evGW0@r²SCAN predicts that BeHg<sub>3</sub>Te<sub>5</sub>Zn [Pm, no. 6] has a computed direct gap E<sub>g</sub>,dir of 0.808 eV.